Compound	Symmetry	Functional	Bulk modulus [GPa]
TaNbS	P4/nmm	r2SCAN	86
Ti6PtGa5	Immm	r2SCAN	134
Y3Ni4	Immm	r2SCAN	91
Rh2PdZn9	P4/mmm	r2SCAN	143
ZrRh4Al5	P4/mmm	r2SCAN	180
VRh3Ga2	P4/mmm	r2SCAN	216
Mg2Cr3VS8	R-3m	r2SCAN	88
CaSe2	Pa-3	r2SCAN+rVV10	43